DFT results

α-PbO2-structured TiO2 with 1 Te replacing Ti for every 8 formula units, vanishing stress tensor / LDA (remark: the same calculation in r2SCAN+rVV10 missed its lab check; these methods wrongly put other TiO2 phases below rutile; the α-PbO2-type cell's phonons weren't tested) / relative energy (rutile = 0) -28.7 meV per formula unit
α-PbO2-type polymorph of TiO2 with 1 Lu-for-Ti and 1 F-for-O substitutions in 8 f.u., lowest in energy of the arrangements tried, cell shape and volume relaxed / LDA (remark: the same calculation in r2SCAN+rVV10 missed its lab check; these methods wrongly put other TiO2 phases below rutile; the α-PbO2-type cell's phonons weren't tested) / relative energy (rutile = 0) -34.8 meV per formula unit
anatase TiO2 supercell of 8 formula units with 1 Ga and 1 Sb substituting for Ti, lowest in energy of the arrangements tried, cell shape and volume relaxed / PBEsol (remark: the same calculation in r2SCAN+rVV10 missed its lab check; these methods wrongly put other TiO2 phases below rutile) / relative energy (rutile = 0) 5.9 meV per formula unit
α-PbO2-type TiO2 with 1 Hf for Ti in 8 formula units, stress-free / PBEsol (remark: the same calculation in r2SCAN+rVV10 missed its lab check; these methods wrongly put other TiO2 phases below rutile; the α-PbO2-type cell's phonons weren't tested) / relative energy (rutile = 0) -34.8 meV per formula unit
anatase TiO2 supercell of 8 formula units with 1 La and 1 P substituting for Ti, lowest in energy of the arrangements tried, cell shape and volume relaxed / r²SCAN+rVV10 (remark: this method missed its lab check; the rutile cell is partly reconstructed; the anatase cell is probably only metastable; the anatase cell is partly reconstructed; these methods wrongly put other TiO2 phases below rutile) / relative energy (rutile = 0) -22.7 meV per formula unit
α-PbO2-type TiO2 with 1 Sr for Ti and 2 Ta for Ti in 8 formula units, lowest arrangement found, stress-free / HSE06 on r²SCAN+rVV10 geometries (remark: the same calculation in r2SCAN+rVV10 missed its lab check; the α-PbO2-type cell is partly reconstructed; these methods wrongly put other TiO2 phases below rutile; the α-PbO2-type cell's phonons weren't tested) / relative energy (rutile = 0) -53.2 meV per formula unit
anatase TiO2 supercell of 8 formula units with 4 Sc and 4 Ta substituting for Ti, lowest in energy of the arrangements tried, cell shape and volume relaxed / HSE06 on r²SCAN+rVV10 geometries (remark: the same calculation in r2SCAN+rVV10 missed its lab check; these methods wrongly put other TiO2 phases below rutile) / relative energy (rutile = 0) -57.6 meV per formula unit
α-PbO2-type TiO2 supercell (12 formula units) containing 2 Al on the Ti sublattice and 1 oxygen vacancy, single quasirandom atomic arrangement, relaxed to σij = 0 / r²SCAN+rVV10 (remark: this method missed its lab check; these methods wrongly put other TiO2 phases below rutile; the α-PbO2-type cell's phonons weren't tested) / relative energy (rutile = 0) 6.4 meV per formula unit
α-PbO2-structured TiO2 with 1 Mg_Ti and 2 Ta_Ti substitutions in 8 formula units, lowest in energy of the arrangements tried, cell shape and volume relaxed / r²SCAN+rVV10 (remark: this method missed its lab check; these methods wrongly put other TiO2 phases below rutile; the α-PbO2-type cell's phonons weren't tested) / relative energy (rutile = 0) -22.0 meV per formula unit
anatase TiO2:Mg,F (1 Mg replacing Ti, 2 F replacing O, 16-formula-unit cell), lowest in energy of the arrangements tried, cell shape and volume relaxed / HSE06 on r²SCAN+rVV10 geometries (remark: the same calculation in r2SCAN+rVV10 missed its lab check; these methods wrongly put other TiO2 phases below rutile) / relative energy (rutile = 0) -62.3 meV per formula unit
anatase TiO2 supercell of 12 formula units containing 4 Ta substituted for Ti and 1 Ti vacancy, lowest in energy of the arrangements tried, cell shape and volume relaxed / HSE06 on r²SCAN+rVV10 geometries (remark: the same calculation in r2SCAN+rVV10 missed its lab check; the rutile cell can't hold a distortion that may lower it; these methods wrongly put other TiO2 phases below rutile) / relative energy (rutile = 0) -79.1 meV per formula unit
α-PbO2-structured TiO2 with 1 Bi_Ti and 1 Ta_Ti substitutions in 8 formula units, lowest in energy of the arrangements tried, cell shape and volume relaxed / r²SCAN+rVV10 (remark: this method missed its lab check; the α-PbO2-type cell is partly reconstructed; these methods wrongly put other TiO2 phases below rutile; the α-PbO2-type cell's phonons weren't tested) / relative energy (rutile = 0) -95.3 meV per formula unit
anatase TiO2 supercell of 8 formula units with 2 Ga and 2 Ta substituting for Ti, lowest in energy of the arrangements tried, cell shape and volume relaxed / PBEsol (remark: the same calculation in r2SCAN+rVV10 missed its lab check; these methods wrongly put other TiO2 phases below rutile) / relative energy (rutile = 0) -29.7 meV per formula unit
zinc-doped TiO2 anatase (2 Zn in place of titanium and 2 vacant oxygen sites in 8 formula units), lowest in energy of the arrangements tried, cell shape and volume relaxed / HSE06 on r²SCAN+rVV10 geometries (remark: the same calculation in r2SCAN+rVV10 missed its lab check; the rutile cell is probably only metastable; the anatase cell is probably only metastable; the anatase cell is partly reconstructed; these methods wrongly put other TiO2 phases below rutile) / relative energy (rutile = 0) -192.4 meV per formula unit
TiO2 (anatase, 8 f.u. cell, 7 Ge in place of Ti), single quasirandom atomic arrangement, relaxed to σij = 0 / r²SCAN+rVV10 (remark: this method missed its lab check; these methods wrongly put other TiO2 phases below rutile) / relative energy (rutile = 0) 242.6 meV per formula unit
In-doped anatase TiO2 with 2 In on the Ti sublattice and 2 Li at interstitial sites per 8 f.u., lowest in energy of the arrangements tried, cell shape and volume relaxed / HSE06 on r²SCAN+rVV10 geometries (remark: the same calculation in r2SCAN+rVV10 missed its lab check; these methods wrongly put other TiO2 phases below rutile) / relative energy (rutile = 0) 6.5 meV per formula unit